Calculated properties

A surface Zn atom (bonded to 3 O, and to O of the adsorbate; 0.1 Å above the adsorbate-free surface's top heavy atom) beside intact adsorbed HCOOH on pristine wurtzite ZnO(10-10) (surface coverage 0.75 nm⁻²) was studied in PBEsol ΔSCF on r2SCAN+rVV10 geometries (remark: at best metastable, as a reacted form is lower), where its XPS chemical shift of Zn 2p3/2 from the substrate component equals 0.14 eV.